{"formula": "Bi4O4SeTe", "sg": "Cmmm", "xc": "DFT (LDA)", "ΔH_mix relative to Bi2O2Se (I4/mmm) and Bi2O2Te (I4/mmm) [meV atom⁻¹]": 8.673}